DFT results

We ran r²SCANh on GaVO<sub>4</sub> (gallium vanadate) in No. 216 and found that its V/N is 22.2 Å³ per atom.
We ran PBEsol+DMFT on CInTi<sub>2</sub> MAX phase (-2.25% uniaxial strain along [0001]) and found that its largest lasting magnetic moment of any d shell in the paramagnetic regime is 0.065 Bohr magnetons, its largest instantaneous d-electron local moment is 1.558 Bohr magnetons and its QP mass enhancement is 1.110.
We ran SevenNet-l3i5 (machine-learned potential) on TaSn in I4/mmm (remark: doubtful: it relaxed to a cell whose proportions differ from the given one's by over 8%) and found that its V/N is 23.0 Å³ per atom.
When Al<sub>3</sub>AsP<sub>2</sub> in No. 25 is calculated with DFT (PBEsol), the longitudinal wave velocity of the polycrystalline aggregate is 7.020 km s⁻¹, the isotropic aggregate V<sub>S</sub> is 3.918 km s⁻¹ and the Debye temperature Θ<sub>D</sub> from the average sound velocity is 469.1 K.